| compound | case | theory | remark | result |
|---|---|---|---|---|
| face-centered cubic silver | substitutional aluminum | PBEsol | this method missed its lab check | triply degenerate eigenvalue of the elastic dipole tensor (> 0 for dilatation of the crystal) -1.0 eV |
| NH$_{2}$/NH-terminated amorphous Si$_{3}$N$_{4}$ (4.3 NH$_{2}$/nm², 4.3 NH/nm²) | reaction N-H* + HfCp2Me2 → N-Hf(C5H5)2Me* + CH4 (HfCp2Me2 = bis(cyclopentadienyl)dimethylhafnium) at a full inhibitor layer of butanal (bound by butanal → C4H8O*; 0.9 per nm²), 1.16 nm² supercell, gas pressure 10 Pa | transition-state theory on rev-vdW-DF2//r2SCAN+rVV10 | not checked against measurements; its edge-sharing tetrahedra may be unusually reactive; one patch of a glass that a learned potential made; the slab has a lower form; with estimated vibrations | Arrhenius activation energy E$_{a}$ with the adsorbed state as initial state, T = 250 °C 0.83 eV; log10 of the rate constant from the adsorbed state in s⁻¹ at 250 °C 2.9; decadic logarithm of the reverse reaction rate constant, k in s⁻¹, at 250 °C -6.4; log10 of the probability of reaction per gas-surface collision at 250 °C -8.6 |
| rhombohedral germanium telluride | iridium on the germanium site, chemical potentials referenced to the elemental phases | rev-vdW-DF2 with HSE06 band edges | not checked against measurements | defect formation energy E^f for a mid-gap Fermi level 1.13 eV; equilibrium charge state for a mid-gap Fermi level -3 e |
| cleavage of the CN–Cl bond in gas-phase ClCN | parent molecule: cyanogen chloride | r2SCAN-D4//ωB97X-D3(BJ) | not checked against measurements | bond dissociation energy (BDE) at 0 K 4.44 eV |